First-principles data

Compound & System & Method & Remark & Lattice constant along the metal-oxygen chain axis [Å] & Lattice constant along the halogen-bridged axis [Å] & Distance between the top and bottom atomic planes [Å] & Metal-metal distance alternation across the halogen bridges, long minus short [Å] & 2D electric polarization in the plane of the sheet [pC/m] & Mean effective charge of a metal cation over its polar off-centre shift [e] \\
\hline
an NbOI2-type monolayer of NbOBr2 & at +2% strain along the halogen-bridged axis with the other axis held, relaxed from a polar start & r2SCAN meta-GGA & not checked against measurements & 3.885 & 7.174 & 4.17 & 1.058 & 142 & 9.6 \\